Simulation summary

- Ru2TiGe in P4/mmm, tetragonal: r2SCAN meta-GGA absorptive part of the interband relative permittivity at 3 eV 26, absorptive part of the interband relative permittivity at 5 eV 14
- Ag2Zn8Al3 in P2/m, monoclinic: r2SCAN meta-GGA bare plasma frequency ω_pl 6.36 eV, root mean square (RMS) electron velocity on the Fermi surface 10.6 ×10⁵ m/s, ρ_0 × λ 13.7 ×10⁻¹⁶ Ω m², ω_p,min 5.12 eV, maximum Drude plasma frequency 7.08 eV, ρλ along the most favorable axis 11.4 ×10⁻¹⁶ Ω m²
- HfMoAl6 in P4/mmm, tetragonal: r2SCAN meta-GGA C11 222 GPa, C12 122 GPa, C13 56.6 GPa, C33 269 GPa, C44 109 GPa, C66 146 GPa
- Ba2PtAuIn4 in Amm2, orthorhombic: r2SCAN meta-GGA unscreened Drude plasma energy 3.84 eV, lowest unscreened intraband plasma energy over electric-field directions 3.22 eV, lowest volume plasmon energy E_p 9.99 eV, −ε′/ε″ (633 nm) 0.06, total solar absorptance of an opaque surface 43 %, T_vis of a 10 nm film 27 %
- V2MnGa2 in C2/m, monoclinic: r2SCAN meta-GGA computed energy band gap 0.00 eV
- CaFeZr2N4 in Cmcm, orthorhombic: r2SCAN meta-GGA electronic DOS at the Fermi energy 0.27 per eV per atom
- AgGaCr4S8 in F-43m, cubic: r2SCAN meta-GGA ⟨q_Bader⟩(Ag) 0.46 e, ⟨q_Bader⟩(Ga) 1.33 e, ⟨q_Bader⟩(Cr) 1.41 e, ⟨q_Bader⟩(S) -0.93 e
- orthorhombic bismuth niobate: r2SCAN meta-GGA number of electrons in occupied 2p states per O atom 4.9, band center ε_2p − E_VBM of occupied O states -2.28 eV
- NaWO3 in Pm-3m: HSE06 hybrid DFT computed energy band gap 0.00 eV
- C8H16MnN8O6 in P2_1/c, monoclinic: r2SCAN+rVV10 shifted to the HSE06 gap n_∞ 1.66, clamped-ion dielectric permittivity ε(∞) 2.75, refractive index n (λ = 589 nm) 1.69, static electronic birefringence 0.322, Δn(589 nm) 0.353, Abbe number 32
- Mg6Rh2Pt in P-3m1, trigonal: r2SCAN meta-GGA (remark: metallic, and in good metals electrons carry most of the heat) B/G ratio 1.91, v_l 4.91 km/s, transverse wave speed c_T 2.73 km/s, mean sound speed 3.04 km/s, Debye temperature T_D 354 K, amorphous limit of the lattice thermal conductivity 0.88 W m-1 K-1
- AuS2O6F2 in P-1, triclinic: r2SCAN+rVV10 B/G ratio 2.14, v_l 2.47 km/s, transverse wave speed c_T 1.32 km/s, mean sound speed 1.48 km/s, Debye temperature T_D 182 K, amorphous limit of the lattice thermal conductivity 0.49 W m-1 K-1